Computed values

Calculations on a Cl atom (bonded to Nb) of intact adsorbed NbCl5 on bare Rh(111) (coverage 1.01 per nm²) with r²SCAN+rVV10 (remark: at best metastable, as a reacted form is lower) yield a chlorine–niobium bond length of 2.36 Å and a height relative to the topmost heavy atom of the surface before adsorption of 4.5 Å.